| Compound | Space group | System | Method | Remark | Result |
|---|---|---|---|---|---|
| Hg2HfZrSi2 | P-3m1 | - | SevenNet-l3i5 (machine-learned potential) | doubtful: it relaxed to a cell whose proportions differ from the given one's by over 8%; without LO-TO splitting | ω_max(Γ) 241 cm^-1 |
| monoclinic YLuSi₂O₇ | C2/m | - | BLYP | doubtful: it includes the strain energy of another functional's geometry | formation energy from the elements -3.37 eV per atom |
| YSc2InN4 | I-4m2 | -0.75% biaxial strain in the (001) plane | HSEsol | - | theoretical smallest direct gap 1.763 eV |
| orthorhombic InGaNAs | Pmm2 | - | DFT-PBE | - | DOS at EF 0.249 states/eV per atom; average Fermi velocity 5.101 10⁵ m/s |